Simulation summary

- SiH(SiH3)2-H + H2O2 reaction (aqueous Si-H oxidation, cluster model of Si), 2 further explicit waters, etchant at 1 mol/L, an alternative to the lowest path found, one-step oxidation: DLPNO-CCSD(T)/CBS//B3LYP-D4 plus ωB97M-V/SMD solvation (remark: this method missed its lab check; a closed shell was kept, though an open one is lower) maximum Gibbs energy rise from the reactants or any minimum to a later transition state at 25 °C 147.3 kJ/mol
- aqueous Sn(OH)-OSnOH + H2O2 reaction (Sn–O cleaved, etchant O–O bond preserved, SnO cluster model), 3 further explicit waters, etchant at 1 mol/L, a second alternative to the lowest path found, a path on which the metal first binds the new group: ωB97M-V/SMD//B3LYP-D4 (remark: this method missed its lab check; the metal has fewer neighbors than in many solids, so may react far more easily than its film; the metal may hold too few waters; ωB97M-V's barriers on metals are below measured ones; forms with a further bridge, which can be much lower, were left out) maximum Gibbs energy rise from the reactants or any minimum to a later transition state at 25 °C 43.1 kJ/mol
- aqueous oxidation of the Si-H bond of Si(SiH3)(NH2)(OH)-H (a cluster model of silicon with nitrogen) by HO2⁻, 3 further explicit waters, etchant at 1 mol/L, multistep oxidation: ωB97M-V/C-PCM//B3LYP-D4 (remark: this method missed its lab check; probably overstates the barrier, as another protonated group would leave first; B3LYP-D4 and ωB97M-V disagree, so the saddle may be misplaced; probably too high, as this functional overestimates saddles with a long O-O bond) ΔG‡(25 °C, largest rise from reactants or any earlier minimum, incl. off-path) 59.3 kJ/mol, log10 of the reaction rate per bond in 1/s from the Eyring equation at 25 °C with 1 M etchant 2.4
- the aqueous cleavage of the Mo-N bond of MoO2(OH)-NHMoO2OH (a cluster model of the oxidised surface of a nitride of Mo) by H3PO4, 3 further explicit waters, etchant at 1 mol/L, an alternative to the lowest path found, a path on which the metal first binds the new group: ωB97M-V/SMD//B3LYP-D4 (remark: this method missed its lab check; rough, as a constrained structure stands in for a saddle; the metal has fewer neighbors than in many solids, so may react far more easily than its film; the metal may hold too few waters; ωB97M-V's barriers on metals are below measured ones; forms with a further bridge, which can be much lower, were left out) maximum Gibbs energy rise from the reactants or any minimum to a later transition state at 25 °C 21.0 kJ/mol